Calculated properties

bare NiSi (010) substrate (Pnma axes, b < a, c), surface Ni atom (bonded to 5 Si, and to C and Ni of the adsorbate; 0.3 Å above the adsorbate-free surface's top heavy atom) beside intact adsorbed Ni(CO)4, 0.89 nm⁻² coverage by PBEsol ΔSCF on r2SCAN+rVV10 geometries (remark: its lab check passed, but had no case like this; the thin slab distorts; the surface is metastable, as it has a lower form; partly dissociated, with a bond stretched by over 18%; its calibration, in a metal, may not carry over; at best metastable, as a reacted form is lower) => Ni 2p3/2 core-level binding energy relative to E_F (calibrated against one experimental peak) 853.37 eV